Simulation summary

Formula & Symmetry & System & Theory & Remark & Calculated E$_{g}$ [eV] \\
\hline
Zn(Al$_{x}$Ga$_{1-x}$)$_{2}$O$_{4}$ (x = 0.125) & Fd-3m & random solid solution & HSE06 & - & 4.55 \\
AgGa$_{x}$In$_{1-x}$O$_{2}$ (x = 0.9) & R-3m & random solid solution & HSE06 & - & 1.96 \\
MnGe$_{3}$Br$_{8}$ & R-3m & - & r2SCAN+U+rVV10 & - & 2.70 \\
AgAl(Te$_{1-x}$S$_{x}$)$_{2}$ (x = 0.25) & I-42d & random solid solution & HSE06 & - & 2.09 \\
CrP (chromium phosphide) & Pnma & - & r2SCAN & - & 0.00 \\
orthorhombic perovskite NbEuO$_{3}$ & - & - & r2SCAN & - & 0.00 \\
V$_{3}$Mn$_{3}$Ag$_{2}$O$_{12}$ & C2/c & - & r2SCAN & - & 0.05 \\
Cd0.25Zn0.75GeP2 & I-42d & random alloy & HSE06 & - & 1.91 \\
Sn(SeO$_{3}$)$_{2}$ (tin(IV) selenite) & P2$_{1}$/c & - & r2SCAN & - & 4.00 \\
Sc$_{x}$In$_{1-x}$NbO$_{4}$ (x = 0.35) & P2/c & random solid solution & HSE06 & - & 4.90 \\
Al$_{2.533}$Y$_{1.467}$C$_{3}$ & R-3m & random solid solution & HSE06 & The cell didn't keep the structure that is given, since its atoms moved up to 1.5 Å from their sites, so its values are those of a distorted form & 1.26 \\
Y0.5Lu1.5O3 & Ia-3 & random alloy & HSE06 & - & 5.41 \\
Ga$_{x}$Fe$_{1-x}$P (x = 0.75) & F-43m & random solid solution & HSE06 & - & 1.06 \\
Ni$_{x}$Mg$_{1-x}$TiO$_{3}$ (x = 0.125) & R-3 & random solid solution & HSE06 & - & 4.65 \\
Mg0.5Zn0.5WO4 & P2/c & random alloy & HSE06 & - & 4.62 \\
ZrTaS4 & C2/m & - & r2SCAN+rVV10 & - & 0.00 \\
Y$_{2}$Mo$_{0.75}$Ti$_{1.25}$O$_{7}$ & I4$_{1}$/a & random solid solution & HSE06 & - & 1.62 \\
Y$_{13}$Gd$_{3}$O$_{24}$ & C2 & - & r2SCAN & - & 4.40 \\
Pb$_{x}$Ge$_{1-x}$Te (x = 0.886) & Fm-3m & random solid solution & HSE06 & - & 1.21 \\
Y4.5In1.5WO12 & R-3 & random alloy & HSE06 & - & 4.54 \\
Ni$_{x}$Cu$_{1-x}$WO$_{4}$ (x = 0.875) & P2/c & random solid solution & HSE06 & - & 3.23 \\
Tl2HfBr6 & R-3 & - & r2SCAN+rVV10 & - & 3.36 \\
C$_{16}$H$_{12}$MnN$_{2}$O$_{4}$ & P-1 & - & r2SCAN+rVV10 & - & 1.16 \\
IrLu$_{6}$O$_{12}$ & R-3 & - & r2SCAN & - & 0.87 \\
Sn$_{x}$Pt$_{1-x}$O$_{2}$ (x = 0.25) & P4$_{2}$/mnm & random solid solution & HSE06 & The cell didn't keep the structure that is given, since the atoms of one kind of site moved 0.23 Å together, so its values are those of a distorted form & 2.03 \\
Hf$_{6}$C$_{5}$O & C2/m & - & r2SCAN & - & 0.00 \\
Fe$_{2}$MoP$_{12}$ & Pbcn & - & r2SCAN & - & 0.11 \\
ZnO$_{1-x}$Te$_{x}$ (x = 0.022) & F-43m & random solid solution & HSE06 & - & 1.76 \\
Ni$_{x}$Mg$_{1-x}$WO$_{4}$ (x = 0.875) & P2/c & random solid solution & HSE06 & - & 4.06 \\
Hg$_{x}$Zn$_{1-x}$Te (x = 0.486) & F-43m & random solid solution & HSE06 & - & 1.04 \\
Gd$_{2.167}$Y$_{0.833}$GaO$_{6}$ & Cmc2$_{1}$ & random solid solution & HSE06 & - & 5.28 \\
Pt$_{5}$Ni & Cmmm & - & r2SCAN & - & 0.00 \\